First-principles data

crystal, space group, case, observed, method, remark, result
AlY, Pm-3m, -, -, rSCAN, -, density of electronic states g(E) within roughly 0.4 eV on either side of the Fermi level 0.394 states/eV per atom
rock-salt PbTe, Fm-3m, "(110) surface, 11.4 Å film", PbTe (Fm-3m): ionisation energy = 5 eV (photoemission threshold), DFT (PBEsol), -, IP 4.55 eV
ordered Cs0.25Rb0.75AuO, Imm2, -, -, HSE06 hybrid DFT, -, volume per atom 25.5 Å³/atom
In2CuNb, P4/mmm, "point defect V(Nb)^{0}, 32-atom cell, chemical potentials of the pure elements", -, r2SCAN meta-GGA, -, defect formation energy 0.34 eV
Pt2VS6, P-3m1, "point defect Fe(V), 1-in-4 replacement", -, HSE06 hybrid DFT, doubtful: it includes the strain energy of another functional's geometry, ΔE_sub 2.12 eV
Cu6ScSi2, P4/mmm, "point defect O(i)^{0}, 36-atom supercell", -, SG4, -, density of electronic states g(E) within roughly 0.4 eV on either side of the Fermi level 0.335 states/eV per atom
Co2NbScSb2, Pmn21, "(1 0 0) slab, slab thickness = 10.5 Å", -, r²SCAN+rVV10, -, IP 4.17 eV
AgPd2Mg7, P3m1, "(11-20) slab, slab thickness = 9.2 Å", -, optPBE-vdW, doubtful: it includes the strain energy of another functional's geometry, surface energy per unit area 0.76 J/m^2
SnZnCoRh, F-43m, -, -, DFT (PBEsol), -, density of electronic states g(E) within roughly 0.4 eV on either side of the Fermi level 0.580 states/eV per atom; degree of spin polarisation around EF 5.40 %; single-crystal elastic constant C11 183.8 GPa; single-crystal elastic constant C12 184.9 GPa; single-crystal elastic constant C44 87.97 GPa; maximum site-projected spin moment 0.211 μ_B
potassium hexafluorophosphate, R-3, "(11-20) slab, slab thickness = 3.7 Å", -, HSE06 hybrid DFT, -, theoretical minimum direct band gap 9.356 eV
Bi3Y6TeSe2, C2/m, "(0 1 0) slab, slab thickness = 6.4 Å", -, DFT (PBEsol), -, surface energy per unit area 1.04 J/m^2
CoY3, Pnma, "(1 0 0) slab, slab thickness = 3.4 Å", -, MS1, -, E_vac − EF 2.74 eV
Zn2Sn2NAs3, C2, "Si substituting for As (site 1 of 2), 1 in 12", -, r2SCAN meta-GGA, -, theoretical energy gap between occupied and unoccupied states 0.000 eV
BaRh2In5, Immm, -, -, DFT (PBEsol), -, lowest ω_opt(Γ) (< 0 if imaginary) 44.36 1/cm
ordered Hf0.25Zr0.75TiN, Pm, "point defect V(N)^{0} (next to 4 Ti and 2 Zr), 24-atom supercell", -, r²SCAN+rVV10, -, density of electronic states g(E) within roughly 0.4 eV on either side of the Fermi level 0.571 states/eV per atom
PdY2Ca, P4/mmm, "(1 1 0) slab, slab thickness = 5.0 Å", -, DFT (PBEsol), -, surface energy per unit area 0.80 J/m^2
Al6Ni2Au3PtZr4Hf2, Cm, -, -, DFT-LDA, doubtful: it includes the strain energy of another functional's geometry, formation enthalpy -0.75 eV per atom
Ta3Si2, P4/mbm, "point defect O(i)^{0}, 30-atom supercell", -, DFT (PBEsol), -, density of electronic states g(E) within roughly 0.4 eV on either side of the Fermi level 0.519 states/eV per atom
TlRb2Br3, Immm, "(1 0 0) slab, slab thickness = 9.5 Å", -, AM05, -, IP 4.81 eV
ordered W0.25Mo0.75, Fm-3m, "(1 1 0) slab, slab thickness = 6.7 Å", -, r²SCAN+SOC, -, E_vac − EF 4.69 eV
Ru4Zr5Sc, P4/mmm, -, -, HSE06 hybrid DFT, -, density of electronic states g(E) within roughly 0.2 eV on either side of the Fermi level 0.568 states/eV per atom
ordered Ta0.6Nb0.4W, P2/m, "point defect Nb(W)^{0} (next to 2 Nb, 2 Ta and 4 W), 40-atom cell, chemical potentials of the pure elements", -, r2SCAN meta-GGA, -, defect formation energy 0.15 eV
MoCs2Br6, Fm-3m, "point defect S(Br), 1-in-24 replacement", -, HSE06 hybrid DFT, -, density of electronic states g(E) within roughly 0.4 eV on either side of the Fermi level 0.007 states/eV per atom; total magnetization of the cell 7 μ_B; maximum site-projected spin moment 1.647 μ_B
Hf4Zr3Ti, Pmn21, "W substituting for Zr (site 1 of 2), 1 in 12", -, DFT (PBEsol), -, ΔE_sub 1.18 eV